DFT results

Task: estimate the DFT (r2SCAN) result for rhombohedral GeMn3Nb2 [R-3m, rhombohedral].
Answer: computed band-gap energy 0.0 eV

Task: estimate the DFT-LDA result for rhombohedral Ir2PtSc4 [R-3m, rhombohedral].
Answer: computed band-gap energy 0.0 eV

Task: estimate the hybrid DFT (HSE06) result for Ca2PdSe [R-3m] (remark: doubtful: the k-points may have missed a band edge, or a crossing of bands).
Answer: computed band-gap energy 0.6 eV

Measurements on MgSe (zincblende, F-43m) find a band gap of 4.0 eV.
Q: What does HSE03 give for orthorhombic MgSe (magnesium selenide) [Cmc2_1, orthorhombic]?
A: The computed band-gap energy is 3.4 eV.